First-principles data

At the GAM level, a (001) slab of Hf3TiIn intermetallic (space group Cmcm) (6.5 Å thick) shows a calculated E_g of 0.00 eV.

At the HSE06+BSE level, a (010) slab of beryllium zinc sulfide BeZn2S3 (space group Imm2) (5.5 Å thick) shows a binding energy of the lowest zero-momentum exciton of 0.898 eV and a spectral position of the lowest-energy bright exciton of 2.746 eV.